Calculated properties

triclinic AgB2S4O16 (No. 2); DFT (r2SCAN); electron density of states mass 8.4 m_e; effective density of conduction states at 300 K 6.1e+20 per cm³; hole mass 11 m_e; hole density of states mass 6.4 m_e; effective density of valence states at 300 K 4.1e+20 per cm³; distance to the next valence band of its spin 0.22 eV